First-principles data

- HfO2 in the tetragonal P42/nmc structure with Mg replacing 3.12% of the cations, charge-balanced by vacancies on 1.56% of the O sites, in-plane lattice fixed to the polar phase's (001) plane at -3% biaxial strain, most stable orientation of this phase, one Hf31MgO63 special quasirandom structure: r2SCAN (remark: the same calculation in r2SCAN+rVV10 missed its lab check; the tetragonal cell is distorted, and is tetragonal only on average) mean strain-clamped static permittivity, electronic plus ionic 29.4, total (electronic + ionic) out-of-plane dielectric constant at fixed strain, with the fourfold axis normal to the film 18.1, lowest principal static dielectric constant at constant strain 18.1, intermediate principal component of the static permittivity tensor (clamped) 28.7, highest principal static relative permittivity at constant strain 41.3